According to PBE, the (010) MoWGe$_{2}$Si$_{2}$ surface (Cmmm, no. 65) (film 16.2 angstroms in thickness) has an average nearest-neighbor distance ⟨d$_{NN}$⟩ of 2.602 Å, a vertical distance between the film's topmost and bottommost nuclei of 15.37 Å and a min. internuclear distance of 2.418 Å.

At the PBEsol level, the (10$\bar{1}$0) Sn$_{2}$AuPd$_{2}$Ag surface (P$\bar{3}$m1, no. 164) (film 8.0 angstroms in thickness) shows an average nearest-neighbor distance ⟨d$_{NN}$⟩ of 2.685 Å, a vertical distance between the film's topmost and bottommost nuclei of 6.229 Å and a min. internuclear distance of 2.596 Å.

According to PBEsol, the (010) NiPdSi$_{2}$ surface (P2$_{1}$/m, no. 11) (film 6.8 angstroms in thickness) has an average nearest-neighbor distance ⟨d$_{NN}$⟩ of 2.272 Å, a vertical distance between the film's topmost and bottommost nuclei of 4.960 Å and a min. internuclear distance of 2.199 Å.

According to PBE, the (010) Pt$_{2}$GeSi surface (Pmc2$_{1}$, no. 26) (film 12.2 angstroms in thickness) has an average nearest-neighbor distance ⟨d$_{NN}$⟩ of 2.420 Å, a vertical distance between the film's topmost and bottommost nuclei of 10.70 Å and a min. internuclear distance of 2.341 Å.

According to LDA, the (110) surface plane of Mo (molybdenum) (film 15.4 angstroms in thickness) has an average nearest-neighbor distance ⟨d$_{NN}$⟩ of 2.646 Å, a vertical distance between the film's topmost and bottommost nuclei of 13.03 Å and a min. internuclear distance of 2.611 Å.

According to PBE+D3(BJ), a nanosheet of GeCrTe$_{3}$ (R$\bar{3}$, no. 148) (1L) has an average nearest-neighbor distance ⟨d$_{NN}$⟩ of 2.593 Å, a thickness d from the bottommost to the topmost atom of 3.454 Å and a cell length a of 6.795 Å.

At the PBEsol level, the (11$\bar{2}$0) Cd$_{5}$STe$_{4}$ surface (R3m, no. 160) (film 9.0 angstroms in thickness) shows an average nearest-neighbor distance ⟨d$_{NN}$⟩ of 2.687 Å, a vertical distance between the film's topmost and bottommost nuclei of 7.499 Å and a min. internuclear distance of 2.470 Å.

At the PBE level, the (11-20) surface of GaAl4As3Sb2 (R3m) (6.3 Å film) shows an average nearest-neighbor distance ⟨d$_{NN}$⟩ of 2.515 Å, a vertical distance between the film's topmost and bottommost nuclei of 4.988 Å and a min. internuclear distance of 2.449 Å.

At the PBE level, the (11-20) surface of InAl4P3As2 (R3m) (8.0 Å film) shows an average nearest-neighbor distance ⟨d$_{NN}$⟩ of 2.393 Å, a vertical distance between the film's topmost and bottommost nuclei of 6.849 Å and a min. internuclear distance of 2.331 Å.

According to PBEsol, the (11-20) surface of MoRu (P-6m2) (8.2 Å film) has an average nearest-neighbor distance ⟨d$_{NN}$⟩ of 2.569 Å, a vertical distance between the film's topmost and bottommost nuclei of 6.593 Å and a min. internuclear distance of 2.533 Å.

According to PBE, the (001) surface plane of MgO (magnesium monoxide) (film 4.2 angstroms in thickness) has an average nearest-neighbor distance ⟨d$_{NN}$⟩ of 2.127 Å, a vertical distance between the film's topmost and bottommost nuclei of 2.187 Å and a min. internuclear distance of 2.127 Å.

According to r2SCAN, the (11$\bar{2}$0) ilmenite sodium metaantimonate surface (film 5.3 angstroms in thickness) has an average nearest-neighbor distance ⟨d$_{NN}$⟩ of 1.987 Å, a vertical distance between the film's topmost and bottommost nuclei of 5.070 Å and a min. internuclear distance of 1.855 Å.